Within DFT-PBE, Ga$_5$AlAs$_6$ (#156) (under uniaxial strain of -1.6% in the [1$\bar{1}$00] direction) is found to have a mean ε$_{trans}$ of 0.380 %.

Within DFT-PBEsol, ordered Ga$_{0.5}$Al$_{1.5}$O$_3$ (#148) (under uniaxial strain of +3% in the [0001] direction) is found to have a mean ε$_{trans}$ of -0.379 %.

Within DFT-PBE, Ag2InSn (P-6m2) (-1.5% uniaxial strain along [0001]) is found to have a mean ε$_{trans}$ of 0.719 %.

Within DFT (LDA), Pt$_6$Ge$_2$Si (#189) (under uniaxial strain of +1% in the [1$\bar{1}$00] direction) is found to have a mean ε$_{trans}$ of -0.449 %.

SrPbSn$_2$O$_6$ (#121) (under uniaxial strain of +1% in the [001] direction) was studied in DFT-PBE, where its mean ε$_{trans}$ equals -0.311 %.

ordered W$_{0.375}$Mo$_{0.625}$N (#164) (under uniaxial strain of -3% in the [1$\bar{1}$00] direction) was studied in DFT (r2SCAN), where its mean ε$_{trans}$ equals 0.756 %.

Within rev-vdW-DF2, VSn2S6 (P-3m1) (-1.5% uniaxial strain along [0001]) is found to have a mean ε$_{trans}$ of 0.179 %.

Fe$_7$Co$_4$Ni$_3$ (#123) (under uniaxial strain of -1.5% in the [001] direction) was studied in DFT-PBEsol, where its mean ε$_{trans}$ equals 0.653 %.

Within PBE+D3(BJ), CdHgBr$_2$I$_2$ (#115) (under uniaxial strain of -1% in the [110] direction) is found to have a mean ε$_{trans}$ of 0.471 %.

CoZnTe$_2$ (#164) (under uniaxial strain of -0.75% in the [11$\bar{2}$0] direction) was studied in DFT-PBEsol, where its mean ε$_{trans}$ equals 0.280 %.

WCrN (#129) (under uniaxial strain of +1% in the [110] direction) was studied in DFT-PBE, where its mean ε$_{trans}$ equals -0.244 %.

tetragonal WSi$_2$ (#139) (under uniaxial strain of -1.2% in the [110] direction) was studied in DFT-PBEsol, where its mean ε$_{trans}$ equals 0.171 %.